We ran ωB97M-V//ωB97X-D3(BJ) on the gas-phase dissociation Si(OMe)3(acac)⁺ → Si(OMe)2(acac) + OCH3⁺ (rearranged) (acac: acetylacetonato) (remark: not checked against measurements) and found that its dissociation energy (T = 0 K) is 2.13 eV.
We ran HSE06 on r2SCAN geometries on silver diffusing by the vacancy mechanism in B2 Ta1 (P6/mmm) (substitutional on the Ta site, paired with V_Ta) (remark: not checked against measurements; an upper bound; a hybrid on so coarse a k-mesh is unreliable in a metal; activation energies built on it missed their lab check) and found that its migration energy in the (001) plane is 5.89 eV.
We ran rev-vdW-DF2//r2SCAN+rVV10 on the reaction Al(NMe3)2* + 3 F* → Al vacancy + AlF3(NMe3)2(g) at a top Al atom (originally bonded to 3 F and 3 O) on fluorinated α-Al2O3(0001), with 10.2 F per nm² (in a rebuilt form of the surface, 1.37 nm² cell) (remark: not checked against measurements; a state may be metastable; the surface has many rebuilt forms, and lower ones may exist) and found that its etch product desorption energy is 3.21 eV.
We ran r2SCAN ΔSCF on a metal with a share of the trapped electrons at an O vacancy holding one H (charge -1; with two electrons trapped on metals) in amorphous InGaZnO4 (remark: not checked against measurements; a learned potential made the glass; without the cell's charged background, about 0.2 eV higher per unit of positive charge; most sites may ionize in a larger cell; some sites aren't minima in HSE06; some sites include a lasting rearrangement of the glass; most sites are probably less stable than at charge +1) and found that its mean In 3d core-level binding-energy shift over the 8 sites bonded to 5 O (relative to the In mean in the defect-free film) is -0.43 eV.
When the reaction CO2* → CO* + O* on Ni-terminated δ-Ni2Si(100) (axes b < a < c) precovered with 5.7 CO per nm² (1.05 nm² cell) is calculated with RPBE//rev-vdW-DF2 (remark: not checked against measurements), the reaction energy E_rxn, non-interacting separate adsorbates is -0.31 eV.
We ran BEEF-vdW on rev-vdW-DF2 geometries on an ordered monolayer of the aminosilane C12H29NSi (O-H* + R-SiMe2(NMe2) → O-SiMe2R* + HNMe2, R = octyl) on hydroxylated wurtzite ZnO(0001), with 5.6 bridging OH per nm² (remark: not checked against measurements; the polar slab has an unscreened field; a small difference, which magnifies errors) and found that its energy change per molecule added on taking the packing density from 2.22 to 2.77 per nm² (negative if energy is released) is -0.8 eV.
We ran r2SCAN on HSE06 geometries on scandium at the hafnium position (Sc_{Hf}) in Hf1 O4 Si1 (I4_1/amd) (charge +1, spin 1, about C1 symmetry, nucleus: O with 1 Si at 1.60 Å, 1 Hf at 2.19 Å and 1 Sc at 2.29 Å, 2.73 Å from the atom with the most spin) (remark: a lower, rearranged state exists; in a test radical the isotropic part was over 25% off the all-electron value) and found that its ¹⁷O isotropic hyperfine coupling constant is -8.20 MHz and its anisotropic ¹⁷O hyperfine coupling constant b (A∥ = a + 2b) is -4.77 MHz.
When an O atom (in C2H3O2; bonded to C; accepting an H bond from O) of reacted acetic acid (split into C2H3O2 (on Ta) and H (on O)) on amorphous Ta2O5 with 4.7 OH per nm² (coverage 0.79 per nm²) is calculated with r2SCAN+rVV10 (remark: one small patch, and a learned potential made the glass; the surface is metastable, as it has a lower form; other products may be lower), the O–C bond length is 1.23 Å, the r(H···A) as hydrogen-bond acceptor from O–H is 1.51 Å and the z coordinate relative to the highest non-hydrogen atom of the slab without adsorbate is -0.9 Å.
When a Ga atom (bonded to 4 O; 3.65 Å from the defect) at an O vacancy with one H 2.1 Å away (charge -1; as H on metal; the missing O was bonded to 3 Ga; the metals nearest to the vacant site are Ga at 1.4 Å, Ga at 1.6 Å, Ga at 2.2 Å, Ga at 3.2 Å and Ga at 3.6 Å) in amorphous Ga2O3 is calculated with r2SCAN meta-GGA (remark: such values missed their lab check; a learned potential made the glass; metals trap two of the electrons; the sign means little, as η is near 1), the ⁷¹Ga C_Q is 16.9 MHz and the EFG tensor asymmetry is 0.92.
When gaseous Fe(iPr-amd)2 (name: bis(N,N'-diisopropylacetamidinato)iron) is calculated with binary-encounter-Bethe (BEB) theory on Hartree-Fock orbitals with an ωB97M-V threshold (remark: not checked against measurements), the peak electron-impact TICS is 51.2 Å² and the electron energy at the ionization cross section maximum is 79 eV.
We ran r2SCAN meta-GGA on antimony substituted on an Si site at the coincidence interface of tetragonal MoSi2(110) with ruthenium(0001) (energetically most stable site, one solute per 1.24 nm², matched 7:19 in surface cells, 4.2° rotated, Ru at 1.6% and 1.3% strain) (remark: an idealized interface, with no sites tried inside the Ru) and found that its shortest Sb–Ru interatomic distance involving the solute is 2.54 Å, its shortest Sb–Mo interatomic distance involving the solute is 2.66 Å, its shortest Sb–Si interatomic distance involving the solute is 2.67 Å, its Bader charge of solute Sb is 0.09 e and its Voronoi volume of the Sb solute is 14.9 Å³.
When cadmium-doped wurtzite ZnO (8.33% of cation sites) (film orientation (0001), biaxial strain +1%, one Zn44Cd4O48 SQS, switching path: uniform, via layered hexagonal) is calculated with r2SCAN meta-GGA (remark: the same calculation in r2SCAN+rVV10 missed its lab check; real films switch at far lower fields), the intrinsic coercive field for forward switching, from the steepest slope of the energy path is 23.0 MV/cm and the intrinsic E_c from the steepest slope of the path (backward) is 23.0 MV/cm.
We ran HSE06 hybrid DFT on a V_O–2H complex near the Al2O3/GaN(0001) interface (0.8 Å from the Ga-face GaN (0001) interface (interface 1) into the amorphous Al2O3) (remark: one site in one model; the passivant doesn't stay bonded at the defect) and found that its net spin moment of the cell at charge +4 is 0.00 μB.
When gaseous NbOBr2 (name: dibromooxoniobium) is calculated with G0W0@ωB97X-D3(BJ)//ωB97X-D3(BJ) (remark: not checked against measurements), the negative of the energy of occupied level 1 relative to vacuum, counted from the highest, degenerate levels grouped is 9.1 eV, the negative of the energy of occupied level 2 relative to vacuum, counted from the highest, degenerate levels grouped is 11.3 eV, the negative of the energy of occupied level 3 relative to vacuum, counted from the highest, degenerate levels grouped is 11.4 eV, the negative of the energy of occupied level 4 relative to vacuum, counted from the highest, degenerate levels grouped is 11.5 eV, the negative of the energy of occupied level 5 relative to vacuum, counted from the highest, degenerate levels grouped is 11.7 eV and the negative of the energy of occupied level 6 relative to vacuum, counted from the highest, degenerate levels grouped is 11.9 eV.
We ran DD-RSH-CAM on interstitial Si in Al7BN8 (Cm) (an ordered alloy) (remark: a lower state may be missing; a charge may not be stable; the carriers may be the host's own; not converged with the cell's size; this method missed its lab check) and found that its trap level E_t − E_v (2-/3-) is 5.87 eV and its trap depth E_c − E_t (2-/3-) is 0.03 eV.
When palladium at the gallium position (Pd_{Ga}) in Ga1 N1 (charge +1, spin 1, about C3v symmetry, nucleus: N with 3 Ga at 1.94 to 1.98 Å and 1 Pd at 2.06 Å, 2.06 Å from the atom with the most spin, mean of 3 alike) is calculated with HSE06 hybrid DFT, the N_p↑ − N_p↓ in the atom's PAW sphere is 0.228 electrons.
When oxygen vacancy in amorphous In–Ta–O (In:Ta = 5:1) (E_F at the CBM, referenced to ½O2) is calculated with HSE06 (relaxed in HSE06) (remark: a learned potential made the glass; not checked against measurements; single trapped electrons weren't searched, and may be lower in hybrids; some of its traps are shallow in r2SCAN, and may ionise in a larger cell; at some sites another trap is over 1 eV lower), the σ of the defect formation energy E^f over all sampled sites for q = 0 is 0.64 eV.
When an O vacancy with added F near the interface of orthorhombic Hf0.5Zr0.5O2(100) on amorphous SiO2 (1.8 Å into the orthorhombic Hf0.5Zr0.5O2 from interface 1) is calculated with HISS (remark: one site in one model; one charge is only metastable; the same calculation in HSE06 missed its lab check), the trap level E_t(0/-1) referenced to E_V of orthorhombic Hf0.5Zr0.5O2 is 6.49 eV.
When an O vacancy near the interface of SiO2 on GaN(1-100) (1.5 Å into the amorphous SiO2 from interface 1, at a site bonded to 2 Si) is calculated with HSE06 hybrid DFT (remark: one site in one model; a metastable level; a nearby site is lower; a lower state of another sort isn't counted; this method missed its lab check; includes rebonding), the vertical CTL from q = +1 to q = 0 with respect to the GaN VBM is 3.22 eV, the E_rel (q: +1 → 0, after the vertical transition) is 2.21 eV, the vertical CTL from q = 0 to q = +1 with respect to the GaN VBM is -0.08 eV, the E_rel (q: 0 → +1, after the vertical transition) is 1.09 eV and the ΔQ (+1/0) is 8.5 amu^½ Å.
We ran optB88-vdW on rev-vdW-DF2 geometries on an ordered monolayer of the carboxylic acid C13H26O2 (R-COOH → RCOO* + ½ H2, R = dodecyl) on (111) face of bare nickel (molecules packed at 4.81 per nm², 1 to a cell) (remark: not checked against measurements; uncertain by about 0.2 μB) and found that its change in spin moment of the ferromagnetic slab upon adsorption is 0.2 μB per molecule.
When the reaction CNH* → NH* + C* on Al/Ru-terminated RuAl(110) is calculated with optB88-vdW//rev-vdW-DF2 (remark: the same calculation in rev-vdW-DF2 missed its lab check), the activation energy (E_a) relative to the adsorbed reactant state is 0.97 eV.
When a free-standing (001) film of 6 cation layers cut from polar orthorhombic (Pca21) Hf0.5Zr0.5O2 (polar axis c, Hf and Zr in alternate planes, 1×2 cell, with 2 × (OH⁻ added on the positive face and H⁺ added on the negative face), doped with 1 Mg for Hf and 1 O vacancy per 53 Å² cell, dopants in the outermost cation layer at the polarization's negative face) is calculated with r2SCAN on r2SCAN+rVV10 geometries (remark: the same calculation in r2SCAN+rVV10 missed its lab check; includes a lasting rearrangement of the host; the doped film is only metastable with the dopants in the middle; includes a rearrangement of a face with the dopants in the middle), the Mg segregation energy relative to the central layer of the film, negative for favorable segregation is -1.017 eV per Mg.
When an interstitial oxygen atom paired with hafnium at the silicon position (O_{i}–Hf_{Si}) in β-Si3N4 (charge -1, spin 1/2, about C1 symmetry, nucleus: N with 2 Si at 1.68 to 1.69 Å and 1 Hf at 2.02 Å, 2.63 Å from the atom with the most spin) is calculated with HSE06 hybrid DFT (remark: this charge is never the stable one), the ¹⁴N HFC principal value A_ii (lowest in magnitude) is 0.09 MHz, the ¹⁴N HFC principal value A_ii (second largest in magnitude) is 0.31 MHz, the largest-magnitude principal value of the ¹⁴N hyperfine tensor is 2.13 MHz and the core-polarization correction to the ¹⁴N Fermi-contact hyperfine coupling is -0.38 MHz.
We ran HISS on a vacancy-trapped H atom on an O site in amorphous In–Ga–Sn–Zn–O, In:Ga:Sn:Zn = 2:1:1:2 (remark: a learned potential made the glass; not checked against measurements) and found that its spread (1σ) over sites in the smallest single-hop diffusion barrier of H among the cations, charge state +1 is 0.59 eV.